First-principles data

At the r²SCAN level, Ba3ScRhO6 (R-3c) shows an in-plane electron effective mass m*_ab of 4.3 mₑ and an effective mass of electrons along the crystallographic c axis of 2.4 mₑ. According to r2SCAN+rVV10, C12H8Br2N2O2Ru (Pc) has a conduction-band effective mass along b of 2.2 mₑ. At the r²SCAN level, AgInSnS4 (Imma) shows a 44 component of the elastic stiffness tensor in Voigt notation of 34.7 GPa, a 55 component of the elastic stiffness tensor in Voigt notation of 38.1 GPa and a 66 component of the elastic stiffness tensor in Voigt notation of 12.8 GPa. According to r²SCAN, U3Cu2Sb3 (P63/mmc) has an electron occupation of the 6d subshell per uranium atom of 2.5, an electron occupation of the 5f subshell per uranium atom of 3.1, a mean energy of the filled uranium 5f states measured from the Fermi level of -0.60 eV, an electron occupation of the 3d subshell per copper atom of 9.7, a mean energy of the filled copper 3d states measured from the Fermi level of -3.55 eV and an electron occupation of the 5s subshell per antimony atom of 1.4. According to r2SCAN+rVV10, RbAuP (No. 64) has an enthalpy of formation of -0.54 eV atom⁻¹. At the r2SCAN+rVV10 level, PtAu2Sb6 (P-31m) shows an imaginary part of the interband dielectric function at 0.5 eV of 107, an imaginary part of the interband dielectric function at 0.75 eV of 69, an imaginary part of the interband dielectric function at 1 eV of 53, an imaginary part of the interband dielectric function at 1.25 eV of 40, an imaginary part of the interband dielectric function at 1.5 eV of 33 and an imaginary part of the interband dielectric function at 2 eV of 32. According to r²SCAN, AmReH₉ (No. 194) has a total magnetic moment per atom of 0.64 μB/atom. According to r2SCAN+rVV10, CaLa₅P₆ (No. 12) has a N(E_F) of 0.62 per eV per atom. According to r²SCAN, SrSc₄Ni₅ (No. 123) has a mean Bader basin volume V_Bader of Sr of 18.7 Å³, a mean Bader basin volume V_Bader of Sc of 10.9 Å³ and a mean Bader basin volume V_Bader of Ni of 21.3 Å³. At the r²SCAN level, Sc₄Ru₃Rh (No. 139) shows an unscreened Drude plasma frequency ħω_p of 6.61 eV, a lowest bare plasma energy over all polarisations of 6.35 eV, a first (lowest) plasmon energy of 11.07 eV, a fraction of incident sunlight absorbed by an opaque specimen of 41 %, a T_vis of a 10 nm film of 36 % and a hyperbolic bandwidth of 0.00 eV. At the r²SCAN level, PdAu (No. 10) shows an ε_1 at 633 nm of -7.0 and an Im(ε) at 633 nm of 18. According to r²SCAN, NiPd3Cu6 (P21/m) has a mean net atomic charge of Ni from Bader analysis of 0.00 e, a mean net atomic charge of Pd from Bader analysis of -0.30 e and a mean net atomic charge of Cu from Bader analysis of 0.15 e. According to r2SCAN shifted to the HSE06 gap, K₃Li₂HgF₉ (No. 164) has a RI (long-wavelength limit) of 1.96, an electronic contribution to the dielectric constant of 3.86, an index of refraction at 589 nm of 1.56, a static electronic birefringence of 0.256, a Δn(589 nm) of 0.791 and a direct optical absorption onset E_onset at 1 μm⁻¹ of 1.32 eV. At the r²SCAN level, SrCaAgZn (No. 216) shows an ε_1 at 633 nm of -3.3 and an Im(ε) at 633 nm of 4.3. At the r2SCAN+rVV10 level, MgSn₂Sb₂ (No. 36) shows a K_0 of 36 GPa. According to r2SCAN+rVV10, Cs₄In₂S₅ (No. 2) has a 45 component of the elastic stiffness tensor in Voigt notation of 0.6 GPa, a 46 component of the elastic stiffness tensor in Voigt notation of 0.8 GPa and a 56 component of the elastic stiffness tensor in Voigt notation of 0.2 GPa. According to r²SCAN, Sc₈CoIn₃ (No. 186) has an In NQCC (absolute value) of 98.4 MHz and a highest In NQR frequency of 15.8 MHz. According to r²SCAN, ZrPd₆Cu (No. 123) (remark: metallic, and in good metals electrons carry most of the heat) has a Pugh's ratio B/G of 3.30, a longitudinal elastic wave velocity (v_l) of 4.80 km s⁻¹, a v_t of 2.23 km s⁻¹, an average sound velocity of 2.51 km s⁻¹, a Debye temp. of 302 K and a minimum lattice thermal conductivity of 0.84 W/(m K). According to r²SCAN, Li₂ZnSi (No. 194) has a K_0 of 50 GPa. According to r2SCAN+rVV10 shifted to the HSE06 gap, K2SrSnTe4 (I-42m) has a calculated absorption threshold measured from the band-gap energy of 0.68 eV, a direct optical absorption onset E_onset at 10 μm⁻¹ of 2.58 eV, a linear absorption coefficient (direct transitions, 589 nm) of 0.29 per μm and an ideal solar cell efficiency for a 0.5 μm thick absorber with direct absorption only of 12.6 %. According to r²SCAN, ScMgZr₂ (No. 25) has a N(E_F) of 0.79 per eV per atom. According to r2SCAN+rVV10, C4H6N6O5 (P21) has an enthalpy of formation of -0.19 eV atom⁻¹. According to r²SCAN, Ti₂N₂S (No. 194) has a shear modulus of 71.3 GPa, an E-modulus of 189 GPa, a negative ratio of transverse to axial strain of 0.33, a ρ_calc of 4.30 g/cm3, a bulk modulus of 182 GPa and a universal elastic anisotropy index of 0.12. At the r²SCAN level, Ag₃Zn₄Ga₂ (No. 156) shows an unscreened Drude plasma frequency ħω_p of 6.98 eV, a lowest bare plasma energy over all polarisations of 6.78 eV, a first (lowest) plasmon energy of 11.36 eV, a quasi-static Q_LSPR (−ε_1/ε_2) at 633 nm of 1.1, a fraction of incident sunlight absorbed by an opaque specimen of 18 % and a T_vis of a 10 nm film of 15 %.